Calculated properties

compound & space group & system & functional & remark & result \\
\hline
gaseous SiH2F2 & - & name: difluorosilane & ωB97M-V//ωB97X-D3(BJ) & - & energy change of the cation on relaxation from the neutral geometry -0.62 eV \\
dissociation of adsorbed NH$_{3}$ into adsorbed NH$_{2}$ and H on CH$_{2}$CHCHCH$_{2}$-precovered Ru(0001) (2.0 CH$_{2}$CHCHCH$_{2}$ per nm²) & - & slab cell with a surface area of 1.02 nm² & optB88-vdW//rev-vdW-DF2 & the same calculation in rev-vdW-DF2 missed its lab check on clean surfaces' barriers & activation energy from the adsorbed reactant 1.12 eV; reverse activation barrier from the separately adsorbed products 1.45 eV; coverage-induced shift of the transition-state energy from its clean-surface value, both relative to the gas phase 0.23 eV \\
rocksalt zirconium nitride & #225 & - & RPBE & not checked against measurements; the phonons aren't converged & ρ₀λ figure of merit in the constant-mean-free-path approximation 6.78 ×10⁻¹⁶ Ω m² \\
ZrIrSi & #62 & relaxed using the r2SCAN functional, b the shortest axis and c the longest & LAK + Boltzmann transport with a constant relaxation time & the same calculation in r2SCAN missed its lab check on Hall coefficients for a constant mean free path; the mean Hall coefficient's sign depends on the scattering that is assumed & normal Hall coefficient at 295 K (low field along a, negative for n-type conduction) -0.698 ×10⁻¹⁰ m³/C; ordinary R$_{H}$ at 295 K (H ∥ b, low-field limit, negative if electron-like) 1.12 ×10⁻¹⁰ m³/C; low-field ordinary R$_{H}$ (295 K, H ∥ c) -2.11 ×10⁻¹⁰ m³/C; 295 K ordinary Hall coeff. (low field, avg. over directions, − for electrons, + for holes) -0.563 ×10⁻¹⁰ m³/C \\
gaseous FeF2(CO)3⁺ & - & sextet, cation of: tricarbonyldifluoroiron & r2SCAN-D4//ωB97X-D3(BJ) & a ground state's spin is unsure & ΔE$_{elec}$ (quartet − sextet) -0.33 eV \\
gas-phase dissociative electron attachment e⁻ + P(iPr)Cl2 → P(iPr)Cl⁻ + Cl & - & - & CCSD(T)//ωB97X-D3(BJ) & not checked against measurements & thermodynamic threshold energy at 0 K 2.15 eV \\
trigonal yttrium oxyfluoride & - & point defect P$_\text{F}$ & G₀W₀@r2SCAN + r2SCAN relaxation energies & the host's gap may be too narrow; not converged with the cell's size; not checked against measurements & (0/+2) level relative to the valence band maximum 3.97 eV \\
beta-gallium oxide & - & point defect C$_\text{i}$, charge +3, spin 1/2, about Cs symmetry, nucleus: Ga with 4 O at 1.79 to 1.96 Å, 2.68 Å from the atom with the most spin & hybrid DFT (HSE06) & this charge is never the stable one; the isotropic part lacks core polarization & ⁶⁹Ga A-tensor eigenvalue of least magnitude 139 MHz; ⁶⁹Ga principal hyperfine coupling constant (second largest in magnitude) 140 MHz; gallium-69 hyperfine parameter along the principal axis of strongest coupling 161 MHz \\
intermediate in the aqueous cleavage of the Ge-H bond of GeH2(SiH3)-H (a cluster model of SiGe) by OH⁻ & - & 3 further explicit waters, etchant at 1 mol/L, direct path with no adduct; at this point: with the bond broken and a new group on the center & B3LYP-D4/C-PCM & - & Ge–H distance to the leaving group 3.500 angstrom; internuclear separation R(Ge–O) of the new bond 1.829 angstrom; angle between the newly formed bond and the leaving-group bond 41 degrees \\
Na2Li5Sn4 & R-3m & r2SCAN structure & LAK & - & specific Sharvin conductance, (0001) plane 0.0456 ×10¹⁵ S/m²; specific Sharvin conductance, (10$\bar{1}$0) plane 0.255 ×10¹⁵ S/m²; specific Sharvin conductance, (11$\bar{2}$0) plane 0.257 ×10¹⁵ S/m²; specific Sharvin conductance, (10$\bar{1}$1) plane 0.255 ×10¹⁵ S/m² \\
α-cristobalite SiO2(101) with 4.9 single silanols per nm² & - & reaction O-H* + SiH3(NiPr2) → O-SiH3* + HNiPr2 (first ligand exchange), 1.63 nm² cell & rev-vdW-DF2//r2SCAN+rVV10 & not checked against measurements & reactant adsorption energy (negative if bound) -0.75 eV; reaction energy with both reactants and products at infinite separation -0.69 eV; reaction energy ΔE, separated reactants → adsorbed products (before desorption) -1.03 eV; product desorption energy 0.34 eV \\
the reaction Mo(PF3)6(g) + 6 (CH3)2NNH2(g) → Mo(s) + 12 HCN(g) + 6 PH3(g) + 18 HF(g) & - & - & optB88-vdW//rev-vdW-DF2 & this method missed its lab check, putting depositions too far uphill & electronic energy change of the reaction, ΔE 29.30 eV; Gibbs free energy of reaction at 200 °C and 1 bar partial pressure of each gas 4.54 eV; Gibbs free energy of reaction at 300 °C and 1 bar partial pressure of each gas 0.10 eV; Gibbs free energy of reaction at 400 °C and 1 bar partial pressure of each gas -4.34 eV \\
YAl$_{3}$N$_{4}$ & #8 & point defect Cr$_\text{i}$, alloy with ordered site occupancies & DFT (r2SCAN) & this charge state isn't settled & nearest-neighbor Cr-N distance (charge state +5) 1.75 angstrom; nearest-neighbor Cr-N distance (charge state +3) 1.95 angstrom; nearest-neighbor Cr-N distance (charge state +2) 1.97 angstrom; nearest-neighbor Cr-N distance (charge state 0) 1.91 angstrom; nearest-neighbor Cr-N distance (charge state -1) 1.87 angstrom \\
clean NiSi(010) surface (indexed in Pnma with b as the shortest axis) & - & O atom (bonded to 2 Si of the surface) of reacted O3 (split into O (on Si) and 2 × O (on Ni and Si)), adsorbed at a surface density of 0.89 × 10¹⁴ per cm² & r2SCAN on r2SCAN+rVV10 geometries & the thin slab distorts; the surface is metastable, as it has a lower form; other products may be lower & Bader atomic charge q(O) in the electronic ground state -1.59 e; final-state partial charge on O from Bader analysis, including the charge of the core hole -0.98 e; screening electrons gained by the adsorbate with the core hole (Bader count, which overstates charge transfer) 0.41 \\
amorphous gallium zinc oxide with an atomic Ga:Zn ratio of 1:2 & - & H atom (of a hydroxyl; nearest O at 0.970 and 2.52 Å; its O has Ga at 1.92 Å (which has 4 O), Zn at 2.08 Å (4 O), Zn at 2.22 Å (5 O)) at interstitial H (charge +1; as a hydroxyl; nearest metals Ga at 2.4 Å, Zn at 2.5 Å, Zn at 2.6 Å, Ga at 2.8 Å and Zn at 3.1 Å) & DFT (r2SCAN) & such values missed their lab check, which had only other elements; a learned potential made the glass & NQCC C_Q for ²H 0.288 MHz; asymmetry parameter of the nuclear quadrupole interaction 0.02 \\
tungsten (W) & #229 & unsupported 3.02-nm-thick nanosheet with (111) faces, made, 33-layer slab at 300 K, current in the [10$\bar{1}$] direction & RPBE on rescaled r2SCAN geometries & not checked against measurements & width-normalised ballistic conductance for a chemical potential shift of -0.2 eV 19.3 G₀/nm; width-normalised ballistic conductance for a chemical potential shift of -0.1 eV 17.2 G₀/nm; width-normalised ballistic conductance for a chemical potential shift of +0.1 eV 17.5 G₀/nm; width-normalised ballistic conductance for a chemical potential shift of +0.2 eV 19.2 G₀/nm \\